{"formula": "Mg4Au3", "sg": "R-3m", "xc": "DFT-r2SCAN", "enthalpy of formation [eV atom⁻¹]": -0.57}
{"formula": "TiTa3In2C2", "sg": "P3m1", "xc": "DFT-r2SCAN", "average Bader volume of Ti [Å3]": 10.1, "average Bader volume of Ta [Å3]": 14.6, "average Bader volume of In [Å3]": 22.6, "average Bader volume of C [Å3]": 11.7}
{"formula": "Tl3YNp2Se6", "sg": "C2/m", "xc": "r2SCAN+rVV10", "theoretical electronic band gap [eV]": 1.01}
{"formula": "V2Pd9Ag", "sg": "P4/mmm", "xc": "DFT-r2SCAN", "density of states at the Fermi energy [per eV per atom]": 0.95}